Calculated properties

chalcopyrite silver indium sulfide
functional: vdW-DF3-opt2
calculated minimum vertical gap between the valence and conduction bands: 0.23 eV
lab value: band gap 1.88 eV (chalcopyrite, 300 K, direct)

manganese metasilicate in No. 14
functional: vdW-DF-cx
calculated minimum vertical gap between the valence and conduction bands: 1.91 eV